Task: estimate the GGA-PBEsol result for HfZr(10-10) (space group R-3m, no. 166) (3.6 Å thick film).
Answer: DOS within ~0.2 eV of EF 1.686 states/eV per atom

Q: What does r²SCANh give for a neutral O vacancy in TiO2 (space group Fd-3m) (24-atom cell)?
A: The theoretical widest band gap in the vicinity of the Fermi level is 2.912 eV and the theoretical energy separation between the highest filled and lowest empty states is 1.648 eV.
Experimentally, undoped TiO2 (phase not stated) has a band gap of 3.12 eV (300 K).

Q: What does CHGNet 0.3.0+D3(BJ) (machine-learned potential) give for a 2D sheet of WMoO4 (space group Cm, no. 8) (2 monolayers)?
A: The cleavage energy is 0.53 J/m2.

Q: What does r2SCAN meta-GGA give for InBAsBi(11-20) (space group R3m, no. 160) (4.1 Å thick film)?
A: The theoretical bandgap is 0.96 eV.

Task: estimate the r2SCAN meta-GGA result for the V_In (q = 0) defect (next to 1 As and 3 P) in In2AlP2As (space group P3m1, no. 156) (periodic cell with 24 atoms).
Answer: average displacement of first-nearest-neighbor atoms away from the defect site -0.231 Å and maximum host-atom displacement Δr_max 0.364 Å

Q: What does GGA-PBEsol give for MnNiP (space group P-62m, no. 189)?
A: The DOS within ~0.4 eV of EF is 0.643 states/eV per atom, the electron spin polarization in an energy window around EF is -48.44 % and the maximum site-projected spin moment is 2.174 μB.

Q: What does GGA-PBE give for InGa3O6 (space group R3, no. 146)?
A: The ρ is 6.436 g/cm³, the average nearest-neighbor distance is 1.978 Å, the a-axis lattice constant is 5.197 Å, the lattice constant c is 13.90 Å, the average distance between In and its 6 nearest neighbours is 2.201 Å and the average distance between Ga and its 6 nearest neighbours is 2.044 Å.

Task: estimate the DFT-LDA result for Mo2AsP(100) (space group Pmn21, no. 31) (8.3 Å thick film).
Answer: DOS within ~0.2 eV of EF 0.778 states/eV per atom